Simulation summary

Formula	Theory	Result
hBN co-doped with C (B sites (1,0), (1,1) and N sites (0,0), (1,-1)), O (N site (-1,-1)) and Be (B site (-1,-1)) at (−1, −1)% applied strain	our DFT code (PBE)	ZPL position 2.895 eV; Huang–Rhys parameter S 0.859; change in permanent dipole moment Δμ 5.15 D; energy of the triplet above the ground state 2.58 eV
NV⁻ center in 3C-SiC under (+2, +2, −2)% strain	ΔSCF r2SCAN	ZPL position 0.7711 eV
OV⁰ in 3C-SiC with cap Ge at (+0.5, +0.5, 0)% strain	VASP (PBE, k-mesh)	ZPL position 1.010 eV; Huang–Rhys parameter S 1.15; radiative decay lifetime 77.3 ns